Simulation summary

AlGaPAs (Pmm2) ((100) biaxial strain, ε = +1.5%) was studied in QSGW, where its theoretical band-gap energy equals 2.03 eV. Within HSE06, magnesium manganese molybdenum oxide (MgMnMo₂O₈) (P2) is found to have a theoretical band-gap energy of 2.53 eV. ZnPd₂Ag intermetallic (Fm-3m) was studied in OFR2, where its theoretical band-gap energy equals 0.00 eV. Within HSE06, magnesium zirconium telluride (MgZrTe₂) (P6₃/mmc) is found to have a theoretical band-gap energy of 0.47 eV. Within SOGGA, strontium hafnium oxide (Sr₂HfO₄) (I4/mmm) (at a pressure of 15 GPa) is found to have a theoretical band-gap energy of 3.62 eV. Within HSE06, strontium iron oxide (SrFe₂O₆) (P6₃/mcm) (at the lattice parameters of SrRu₂O₆) is found to have a theoretical band-gap energy of 0.98 eV. Within HSE06@PBE, a sheet of SnSe is found to have a theoretical band-gap energy of 1.09 eV. Within HSE06+D3(BJ), titanium triselenide (Cmcm) ((010) biaxial strain, ε = +2.4%) is found to have a theoretical band-gap energy of 0.52 eV. Within HSE06, lead mercury selenide (PbHgSe₂) (P3m1) is found to have a theoretical band-gap energy of 1.06 eV. Within GW (G0W0 from r2SCAN), Na6Si2O7 (P2/c) is found to have a theoretical band-gap energy of 6.25 eV. ordered Bi₂S₀.₅Te₂.₅ (Cm) was studied in HSEsol, where its theoretical band-gap energy equals 0.82 eV. TiNi6Al (Pmm2) (on the lattice of TiCu6Al) was studied in HSE06, where its theoretical band-gap energy equals 0.00 eV. Within DD-r2SCANH, Cs₂H₂Te (C2/c) ((010) biaxial strain, ε = +1%) is found to have a theoretical band-gap energy of 4.64 eV. Within HSE06, Sn₄VS₈Se₂ (P3m1) (remark: doubtful) is found to have a theoretical band-gap energy of 0.66 eV. Ca4PdSe6 (R-3c) was studied in mBJ, where its theoretical band-gap energy equals 0.40 eV. C₆H₃F₅O₃Se (P-1) was studied in HSE06+D3(BJ), where its theoretical band-gap energy equals 4.75 eV.